r2SCAN meta-GGA predicts that rhombohedral NiCo<sub>3</sub>As<sub>3</sub>S<sub>5</sub> [R3] has an elastic tensor component C<sub>15</sub> of 1.6 GPa. r2SCAN meta-GGA gives orthorhombic BaTi<sub>4</sub>O<sub>9</sub> [Pmmn] an elastic tensor component C<sub>11</sub> of 296 GPa, an elastic tensor component C<sub>12</sub> of 122 GPa, an elastic tensor component C<sub>13</sub> of 108 GPa, an elastic tensor component C<sub>22</sub> of 239 GPa, an elastic tensor component C<sub>23</sub> of 86.1 GPa and an elastic tensor component C<sub>33</sub> of 237 GPa. r2SCAN meta-GGA predicts that monoclinic BaCu<sub>2</sub>RhF<sub>8</sub> [C2/m] (remark: elastically unstable) has an elastic tensor component C<sub>11</sub> of 64.5 GPa, an elastic tensor component C<sub>12</sub> of 30.3 GPa, an elastic tensor component C<sub>13</sub> of 32.0 GPa, an elastic tensor component C<sub>22</sub> of 43.5 GPa, an elastic tensor component C<sub>23</sub> of 22.1 GPa and an elastic tensor component C<sub>33</sub> of 84.2 GPa. r2SCAN meta-GGA predicts that BaHfWN4 [P21/m] has an elastic tensor component C<sub>46</sub> of -9.9 GPa. r2SCAN meta-GGA predicts that tetragonal Ba<sub>2</sub>Zn<sub>3</sub>Sb<sub>2</sub>O<sub>2</sub> [I4/mmm] has an elastic tensor component C<sub>11</sub> of 122 GPa, an elastic tensor component C<sub>12</sub> of 52.5 GPa, an elastic tensor component C<sub>13</sub> of 36.7 GPa, an elastic tensor component C<sub>33</sub> of 69.6 GPa, an elastic tensor component C<sub>44</sub> of 21.8 GPa and an elastic tensor component C<sub>66</sub> of 48.4 GPa. r²SCAN+U gives triclinic KMnHP<sub>3</sub>O<sub>10</sub> [P-1] an elastic tensor component C<sub>11</sub> of 84.6 GPa, an elastic tensor component C<sub>12</sub> of 0.3 GPa, an elastic tensor component C<sub>13</sub> of 0.8 GPa, an elastic tensor component C<sub>22</sub> of 88.0 GPa, an elastic tensor component C<sub>23</sub> of 21.6 GPa and an elastic tensor component C<sub>33</sub> of 45.5 GPa. r²SCAN+rVV10 predicts that orthorhombic BaFe<sub>2</sub>Se<sub>3</sub> [Pmc2<sub>1</sub>] has an elastic tensor component C<sub>44</sub> of 22.6 GPa, an elastic tensor component C<sub>55</sub> of 19.1 GPa and an elastic tensor component C<sub>66</sub> of 24.5 GPa. r2SCAN meta-GGA predicts that triclinic Sr<sub>3</sub>Ru<sub>2</sub>O<sub>9</sub> [P-1] has an elastic tensor component C<sub>11</sub> of 136 GPa, an elastic tensor component C<sub>12</sub> of 37.6 GPa, an elastic tensor component C<sub>13</sub> of 56.4 GPa, an elastic tensor component C<sub>22</sub> of 48.2 GPa, an elastic tensor component C<sub>23</sub> of 37.0 GPa and an elastic tensor component C<sub>33</sub> of 133 GPa. r2SCAN meta-GGA gives triclinic Cu<sub>3</sub>(SeO<sub>3</sub>)<sub>2</sub>Cl<sub>2</sub> [P-1] an elastic tensor component C<sub>11</sub> of 155 GPa, an elastic tensor component C<sub>12</sub> of 25.4 GPa, an elastic tensor component C<sub>13</sub> of 34.9 GPa, an elastic tensor component C<sub>22</sub> of 36.0 GPa, an elastic tensor component C<sub>23</sub> of 18.3 GPa and an elastic tensor component C<sub>33</sub> of 75.1 GPa. r²SCAN+rVV10 gives monoclinic Cs<sub>2</sub>KInBr<sub>6</sub> [P2<sub>1</sub>/c] an elastic tensor component C<sub>11</sub> of 21.3 GPa, an elastic tensor component C<sub>12</sub> of 18.1 GPa, an elastic tensor component C<sub>13</sub> of 15.4 GPa, an elastic tensor component C<sub>22</sub> of 22.7 GPa, an elastic tensor component C<sub>23</sub> of 10.8 GPa and an elastic tensor component C<sub>33</sub> of 32.0 GPa. r2SCAN meta-GGA gives monoclinic Sc<sub>4</sub>COS<sub>2</sub> [P2/m] an elastic tensor component C<sub>11</sub> of 250 GPa, an elastic tensor component C<sub>12</sub> of 68.4 GPa, an elastic tensor component C<sub>13</sub> of 76.0 GPa, an elastic tensor component C<sub>22</sub> of 259 GPa, an elastic tensor component C<sub>23</sub> of 76.2 GPa and an elastic tensor component C<sub>33</sub> of 246 GPa. r2SCAN meta-GGA gives tetragonal V<sub>3</sub>Ga<sub>4</sub> [P4/nmm] an elastic tensor component C<sub>11</sub> of 215 GPa, an elastic tensor component C<sub>12</sub> of 97.7 GPa, an elastic tensor component C<sub>13</sub> of 53.2 GPa, an elastic tensor component C<sub>33</sub> of 202 GPa, an elastic tensor component C<sub>44</sub> of 85.9 GPa and an elastic tensor component C<sub>66</sub> of 126 GPa.